Calculated properties

Calculations on tetragonal RuRh2O6 (P42/mnm) with r2SCAN yield a shear modulus of 107 GPa and an E-modulus of 284 GPa.

Calculations on orthorhombic Li5AsH2 (Cmmm) with r2SCAN+rVV10 yield a shear modulus of 33 GPa and an E-modulus of 74 GPa.

Calculations on CrCoAl2 (P4/mmm) with r2SCAN yield a shear modulus of 94 GPa and an E-modulus of 227 GPa.

Calculations on monoclinic Ti4Ba3O9 (C2) with r2SCAN+U yield a shear modulus of 61 GPa and an E-modulus of 158 GPa.

Calculations on orthorhombic MnW4B4 (Immm) with r2SCAN yield a shear modulus of 204 GPa and an E-modulus of 497 GPa.

Calculations on Cs3SiH3I2 (P3m1) with r2SCAN yield a shear modulus of 6 GPa and an E-modulus of 15 GPa.

Calculations on tetragonal ordered Mg0.5Zn2.5Ir (P4/mmm) with r2SCAN yield a shear modulus of 57.4 GPa and an E-modulus of 153 GPa.

Calculations on NbMn3Os (P21) with r2SCAN yield a shear modulus of 46 GPa and an E-modulus of 124 GPa.

With r2SCAN, we obtain for BiIr2O6 (P-31m) a shear modulus of 59 GPa and an E-modulus of 156 GPa.

With r2SCAN, we obtain for LiY2Cr3O6(CO3)2 (P-1) a shear modulus of 47 GPa and an E-modulus of 117 GPa.

Calculations on hexagonal Cr2Ti4SiC5 (P63/mmc) with r2SCAN yield a shear modulus of 152 GPa and an E-modulus of 362 GPa.

Calculations on ZnSiN2 (I-42d) with r2SCAN yield a shear modulus of 128 GPa and an E-modulus of 321 GPa.